DFT results

Formula & Case & Method & Remark & Result \\
\hline
bare ($\bar{1}$11) surface of monoclinic HfO$_{2}$ & reaction BCl3 → BCl2* + Cl* (dissociative adsorption), 1.31 nm² cell & transition-state theory on rev-vdW-DF2//r²SCAN+rVV10 & r2SCAN+rVV10 missed its lab check on barriers & log10(k/s⁻¹) from the adsorbed state at 100 °C 10.7; log10(k/s⁻¹) from the adsorbed state at 200 °C 11.2; log10(k/s⁻¹) from the adsorbed state at 300 °C 11.5; log10(k/s⁻¹) from the adsorbed state at 400 °C 11.7 \\
α-cristobalite SiO$_{2}$(101) surface with 4.9 single silanol groups per nm² & band of the Ru-C stretch of CH bonded to two C and Ru (one mode per cell) at the reacting site before the step O-Ru(C5H5)* + H2O + H2O → O-Ru(OH)* + CpH + H2O (earlier: RuCp2 binds at O-H and loses Cp as CpH), 1.6 nm² cell & DFT (PBEsol) & such values missed their lab check in r2SCAN+rVV10; less sure, as it couples to atoms that were held & harmonic frequency 463 cm-1 \\